First-principles data

gas-phase reaction AlBr3(NH2Me) → AlBr3 + MeNH2 | PBE0-D3(BJ) | Al-N distance to the leaving ligand in the reactant 1.991 Å | total Wiberg-Mayer bond order to the leaving ligand 0.42 | relaxed force constant of the bond that breaks 151 N/m | Bader charge on the leaving ligand in the reactant 0.03 e | electronic dissociation energy to unrelaxed fragments 212 kJ/mol